DFT results

cubic Cd3Li [Pm-3m]
functional: r²SCAN
C44: 21.87 GPa
VRH Poisson's ratio: 0.353
longitudinal wave velocity of the polycrystalline aggregate: 3.027 km/s
speed of sound (shear waves, polycrystal): 1.444 km/s
Debye temperature derived from elastic moduli: 178.2 K